crystal, space group, theory, remark, result
monoclinic Ca3Cu2Br8, "C2/m, No. 12", r2SCAN+rVV10, -, shortest Cu–Br distance 2.39 angstrom; shortest Ca–Br distance 2.87 angstrom
orthorhombic YZrSi2, "Amm2, No. 38", r2SCAN, "metallic, and in good metals electrons carry most of the heat", K/G 1.50; longitudinal sound velocity 6.62 km/s; transverse speed of sound 3.93 km/s; Debye-averaged speed of sound 4.36 km/s; T_Debye 482 K; minimum lattice thermal conductivity κ_min 1.1 W/(m·K)
hexagonal LaPd6Ga4, "P-6m2, No. 187", r2SCAN, -, "absorption cross section per particle volume (C_abs/V) for a small sphere immersed in water, 400 to 700 nm 18 μm²/μm³; absorption cross section per particle volume (C_abs/V) for a small sphere immersed in water, 700 to 1350 nm 5.4 μm²/μm³"
cubic HfFeIrAl, "F-43m, No. 216", r2SCAN shifted to the HSE06 gap, -, "n(0) 4.48; electronic contribution to the dielectric constant 20.0; 589 nm refractive index 5.86; E_onset (direct absorption, α = 1/μm) 1.53 eV; calculated absorption threshold measured from the band-gap energy 0.02 eV; E_onset (direct absorption, α = 10/μm) 1.79 eV"
orthorhombic Sc2Ni4Al3, "Cmce, No. 64", r2SCAN, -, principal EFG component V_zz at the Sc site 2.72 ×10²¹ V/m²; Sc quadrupolar asymmetry parameter η_Q 0.09; Sc NQCC (absolute value) 14.5 MHz; highest ν_NQR(Sc) 3.10 MHz
monoclinic CsRbSiTe3, "C2/m, No. 12", r2SCAN with spin–orbit coupling, -, valence-band spin-splitting energy 0.00 meV; valence-band linear Rashba/Dresselhaus spin-splitting coefficient 0.00 eV Å; SOC-induced conduction-band spin splitting 0.00 meV; conduction-band spin-splitting constant α 0.00 eV Å
Ru2Br3Cl3, Pm, r2SCAN+rVV10, -, E_f -0.61 eV atom⁻¹
bikitaite (Li2Al2Si4O11(OH)2·H2O), "P1, No. 1", r2SCAN with spin–orbit coupling, -, valence-band spin-splitting energy 0.00 meV; SOC-induced conduction-band spin splitting 0.00 meV
tetragonal Fe2MnAl, "I4mm, No. 107", r2SCAN, -, largest local spin moment inside an integration sphere 3.38 Bohr magnetons
tetragonal Sr2InBi4, "I4/mmm, No. 139", r2SCAN+rVV10, -, imaginary part of the interband dielectric function at 3 eV 4.4; imaginary part of the interband dielectric function at 5 eV 5.7
hexagonal La2Ir2Te, "P6_3/mmc, No. 194", r2SCAN+rVV10, -, L* 74; color coordinate a* 3; b* -3; CIELAB chroma 5
hexagonal La6PdSn2, "P-62m, No. 189", r2SCAN, -, 11 component of the elastic stiffness tensor in Voigt notation 71.3 GPa; 12 component of the elastic stiffness tensor in Voigt notation 33.4 GPa; 13 component of the elastic stiffness tensor in Voigt notation 34.3 GPa; 33 component of the elastic stiffness tensor in Voigt notation 65.7 GPa; 44 component of the elastic stiffness tensor in Voigt notation 21.9 GPa
rhombohedral ScMg2Zn9, "R-3m, No. 166", r2SCAN, -, unscreened plasma energy of the conduction electrons 4.74 eV; smallest principal value of unscreened ħω_p 4.53 eV; lowest volume plasmon energy E_p 12.63 eV; −ε_1/ε_2 at 633 nm 0.03; solar-weighted absorptance of an optically thick sample 33 %; light transmittance τ_v of a 10 nm layer 12 %
Pt6GaSn, P4/mmm, r2SCAN, -, electronic density of states at the Fermi level N(E_F) 0.48 per eV per atom
trigonal BaIrTeO6, "P312, No. 149", r2SCAN, -, net spin moment 0.11 Bohr magnetons per atom
orthorhombic SrCaAuGa, "Amm2, No. 38", r2SCAN, -, "absorption cross section per particle volume (C_abs/V) for a small sphere immersed in water, 400 to 700 nm 39 μm²/μm³; absorption cross section per particle volume (C_abs/V) for a small sphere immersed in water, 700 to 1350 nm 6.8 μm²/μm³"